W_Al at the Σ3 (112)[11̄0] STGB in CsCl-type IrAl, one solute atom per 0.88 nm² / RPBE (remark: not checked against measurements) / impurity segregation energy at the most favourable site with respect to a substitutional lattice site in bulk IrAl (negative = exothermic): -1.34 eV